Simulation summary

Crystal, Symmetry, Case, Method, Remark, Result
alpha-quartz SiO2, "P3_221, #154", Hf(Si)–N(O) pair, PBE0, the host may rearrange around Hf_Si–N_O(+4); Hf_Si–N_O(+4) may not be converged; Hf_Si–N_O(+3) may not be converged, (4+/3+) charge transition level above the VBM 0.41 eV
Cd2GeSiAs4, I-4, Al on Si's site, hybrid DFT (HSE06), -, (0/-) charge transition level above the VBM 0.02 eV; (0/-) charge transition level below the CBM 0.99 eV
Ba3Dy4O9, R32, "O vacancy, site 9d at 0.56 0 0", r2SCAN with HSE06 band edges, "further charges may be stable; The perfect crystal gains by a distortion that a defect or a carrier set off in another calculation, so it is probably unstable at 0 K, and these numbers are for the undistorted form; 4f levels left out", (2+/+) charge transition level above the VBM 3.03 eV; (2+/+) charge transition level below the CBM 1.68 eV; (+/0) charge transition level above the VBM 3.93 eV; (+/0) charge transition level below the CBM 0.78 eV
BaTeS3, "Pnma, #62", H(i), DD-RSH-CAM, -, (+/-) charge transition level above the VBM 1.87 eV; (+/-) charge transition level below the CBM 1.25 eV
ZnGaInO4, "P2/m, #10", "N(O)–N(O) pair, ordered alloy phase", PBE0, -, (2+/+) charge transition level above the VBM 2.43 eV; (+/-) charge transition level above the VBM 2.53 eV; (-/2-) charge transition level above the VBM 2.72 eV
GaLa2N3, "C2/c, #15", "O(N), 8f site, fractional coordinates 0.17, 0.32, 0.37", hybrid DFT (HSE06), further charges may be stable, (+/-) charge transition level above the VBM 2.52 eV; (+/-) charge transition level below the CBM 0.10 eV
CaGeO3 wollastonite, -, "V(O), 2i Wyckoff site with reduced coordinates (0.26, 0.32, 0.27)", DD-RSH-CAM, further charges may be stable, (2+/0) charge transition level above the VBM 3.16 eV; (2+/0) charge transition level below the CBM 4.75 eV
monoclinic Ga2O3, -, C(O)–Hf(Ga) pair, PBE0, C_O–Hf_Ga(+5) may not be converged; the host may rearrange around C_O–Hf_Ga(+3); the host may rearrange around C_O–Hf_Ga(+5), (5+/3+) charge transition level above the VBM 2.26 eV
LaKS2, "R-3m, #166", H(i), DD-RSH-CAM, -, (+/-) charge transition level above the VBM 2.81 eV; (+/-) charge transition level below the CBM 1.41 eV
W2Ba3O9, "R-3c, #167", La(Ba), hybrid DFT (HSE06), -, (+/-) charge transition level above the VBM 3.94 eV; (+/-) charge transition level below the CBM 1.07 eV
Ba2BO3Br, "P-3m1, #164", Br(O), r2SCAN with HSE06 band edges, -, (+/0) charge transition level above the VBM 2.85 eV; (+/0) charge transition level below the CBM 2.04 eV; (0/-) charge transition level above the VBM 3.50 eV; (0/-) charge transition level below the CBM 1.39 eV
WLa6O12, "R-3, #148", Mg(La), r2SCAN with HSE06 band edges, -, (2+/+) charge transition level above the VBM 0.71 eV; (2+/+) charge transition level below the CBM 3.86 eV; (+/-) charge transition level above the VBM 1.31 eV; (+/-) charge transition level below the CBM 3.26 eV
cubic Sc2O3, Ia-3, N on O's site next to a vacancy of O, hybrid DFT (HSE06), -, (0/-) charge transition level above the VBM 4.56 eV; (0/-) charge transition level below the CBM 1.14 eV
Ga3AlP4, P-43m, P on Al's site, DD-RSH-CAM, -, (2+/+) charge transition level above the VBM 1.36 eV; (2+/+) charge transition level below the CBM 1.02 eV; (+/0) charge transition level above the VBM 1.45 eV; (+/0) charge transition level below the CBM 0.93 eV; (0/-) charge transition level above the VBM 2.28 eV; (0/-) charge transition level below the CBM 0.10 eV
AlCaSiO4F, "C2/c, #15", "V(O), 8f site, fractional coordinates 0.2, 0.43, 0.91", DD-RSH-CAM, further charges may be stable, (2+/0) charge transition level above the VBM 5.71 eV; (2+/0) charge transition level below the CBM 3.91 eV
Cu4KAsS4, "P2_1, #4", S(i), hybrid DFT (HSE06), -, (+/0) charge transition level above the VBM 0.15 eV; (+/0) charge transition level below the CBM 2.10 eV; (0/2-) charge transition level above the VBM 1.54 eV; (0/2-) charge transition level below the CBM 0.71 eV